Calculated properties

Within r2SCAN shifted to the HSE06 gap, RuKCsF₆ (Cm, No. 8) is found to have a calculated offset of the absorption onset above the band gap of 1.56 eV, a direct-transition absorption onset at α = 10 × 10⁴ cm⁻¹ of 6.34 eV, an α_dir(589 nm) of 0.00 per μm and an ideal solar conversion efficiency of a 0.5 micron thick PV cell without phonon-assisted absorption of 0.6 %.